Calculated properties

1. (010) Na₂ZnPH surface (space group P2₁/m, no. 11), 9.9-Å-thick slab: vdW-DF3-opt1 E_vac − E_CBM 2.55 eV